Calculated properties

Formula; Space group; Functional; Perceptual lightness L*; CIELAB a* (+ red, − green); b*; C* value in CIELAB color space
Co1 Ga4 La1; Cmcm; r²SCAN; 82; 0.00; 3; 3
BaMg4Pd; Pmma; r²SCAN; 84; -1; 1; 1
Ge1 Pt3 Si4 Y2; P-4m2; r²SCAN; 77; 1; 1; 1
Au1 N1 Sr4; I41/a; r²SCAN; 65; 5; 3; 6
N4 Ta3 Ti1; Pm-3m; r²SCAN; 96; -1; 3; 3
Mg3 Rh2 Y4; P2/m; r²SCAN; 80; 0.00; 6; 6
Au1 Mg2 Pd5; Pbam; r²SCAN; 79; 2; -2; 3
As1 In4 Se3; I4/mmm; r2SCAN+rVV10; 59; -4; -19; 20
Ca1 Co1 Ge2; Cmcm; r²SCAN; 70; 2; -2; 3
Al2 Au1 Ti3; P4/mmm; r²SCAN; 77; -1; 0.00; 1
Y2TiIr4P3; P-4m2; r²SCAN; 71; -3; -4; 5
Ag1 Al3 Ba2 Ga4; P-4m2; r²SCAN; 80; -2; 0.00; 2